Formula, Space group, Case, Method, Remark, Result
amorphous In-Ga-Zn-O (In:Ga:Zn = 2:1:1), -, "Ga atom (bonded to 4 O; 2.82 Å from the defect) at interstitial H (charge -1; as a hydroxyl; nearest metals In at 2.6 Å, In at 2.7 Å, Zn at 2.8 Å, Ga at 2.8 Å and Zn at 3.2 Å)", HSE06 on r²SCAN geometries, "such values missed their lab check; a learned potential made the glass; it may ionize in a larger cell; metals trap two of the electrons, and in HSE06 such forms are almost never as stable as charge +1", ⁷¹Ga C_Q -27.3 MHz
Zn-Zr co-doped wurtzite AlN with 16.7% Zn and 16.7% Zr on the cation sites, -, "(0001) film at +3% biaxial strain, one quasi-random Al32Zn8Zr8N48 cell", r²SCAN+rVV10, not checked against measurements, static relative permittivity εr normal to c at constant strain 10.68; static dielectric constant along c at fixed strain 15.68
hafnon (hafnium(IV) silicate), -, As-for-Si substitution, HSE06, the host's gap may be too narrow; this method missed its lab check, charge-state transition level (-/+) referenced to the VBM 4.48 eV; charge-state transition level (-/+) under the CBM 2.73 eV
C2H4 on beta-Si3N4 (0001) having 6.0 OH/nm² plus 6.0 NH/nm², -, "coverage 0.67 per nm², intact", r²SCAN+rVV10, "the surface is metastable, as it has a lower form", adsorbate net charge from Bader analysis 0.02 e; VL shift upon adsorption -0.10 eV
zero-bias MIM junction of FE Hf0.5Zr0.5O2(001) (Pca2_1) with V(110) on both sides, -, "8 cation planes thick, ordered alloy, bcc V strained to fit the film, abrupt single-domain model, polarization counted from cubic fluorite", PBEsol on r²SCAN+rVV10 geometries, the same calculation in HSE06 missed its lab check, electron injection barrier at the electrode from which the polarization points away 0.89 eV; n-type Schottky barrier with polarisation pointing towards the interface 0.48 eV; hole injection barrier at the electrode from which the polarization points away 3.15 eV; φBp at the interface where P points from the film into the electrode 3.56 eV
Os2Al3, I4/mmm, Os on Al's site paired with one Al vacancy, r²SCAN, this method missed its lab check on diffusion in compounds; its lowest form is Os vacancy plus 2 × Os on Al's site; uses lower magnetic states in which it wasn't relaxed, "E_f,eff (300 °C, stoichiometric composition) 3.28 eV"
non-polar orthorhombic (Pbcn) Hf0.75Zr0.25O2 with uncompensated vacancies on 1.56% of the O sites, -, "stress-free, one quasi-random Hf24Zr8O63 cell", r²SCAN+rVV10, -, mean Bader net atomic charge on hafnium 2.74 e; mean Bader net atomic charge on zirconium 2.55 e; mean Bader net atomic charge on oxygen -1.37 e
the reaction CH3CC* → CH2CC* + H* on Mo/N-terminated β-Mo2N(001), -, -, r²SCAN+rVV10//rev-vdW-DF2, not checked against measurements; the program warned about an electronic state, reaction energy with each species adsorbed separately -0.50 eV
"dissociative attachment of a free electron to SbClBr (gas phase, products SbCl⁻ and Br)", -, -, ωB97M-V//ωB97X-D3(BJ), not checked against measurements, thermochemical threshold Eth(0 K) 1.06 eV
surface dissociation step CCCHCHCC* + * → CCCHCCC* + H* on Al/Ir-terminated IrAl(110), -, -, optB88-vdW//rev-vdW-DF2, the same calculation in rev-vdW-DF2 missed its lab check; a much lower path may exist, "ETS − EIS, with the adsorbed reactant as initial state 2.07 eV"
dehydrated amorphous SiO2 surface exposing strained silicon atoms and bearing 1.4 free OH groups per square nanometer, -, "Ta atom (in C8H24N4Ta; bonded to 4 N, and to O of the surface) of reacted Ta(NMe2)5 (split into C8H24N4Ta (on O) and C2H6N (on Si)), coverage 0.69 per nm²", r²SCAN ΔSCF on r²SCAN+rVV10 geometries, "its lab check passed, but had no case like this; one small patch, and a learned potential made the glass; the surface is metastable, as it has a lower form; its calibration, in a metal, may not carry over; other products may be lower; less sure for a transition metal in a compound", Ta 4f7/2 XPS binding energy referred to the vacuum level of the surface before adsorption and calibrated to a single measured peak 30.20 eV
bare monoclinic HfO2(-111), -, "Cl atom (bonded to 3 Hf of the surface) of the adsorbed product of the step HfCl3* → HfCl2* + Cl* (earlier: HfCl4 dissociates at its bond to Cl), coverage 0.76 per nm²", HSE06 ΔSCF on r²SCAN+rVV10 geometries, "its lab check passed, but had no case like this; the product may have lower forms", Cl 2p3/2 XPS binding energy referred to the vacuum level of the surface before adsorption and calibrated to a single measured peak 203.78 eV